DFT results

crystal, space group, functional, result
BaGaH5, P2_1, r2SCAN shifted to the HSE06 gap, refractive index at 589 nm for light polarized along c 1.94; na(589 nm) 1.94; b-axis refractive index at 589 nm 1.95
C5H11GdO8, P2_1/m, r2SCAN+rVV10 shifted to the HSE06 gap, refractive index at 589 nm for light polarized along c 1.53; refractive index at 589 nm normal to the bc plane 1.54; b-axis refractive index at 589 nm 1.69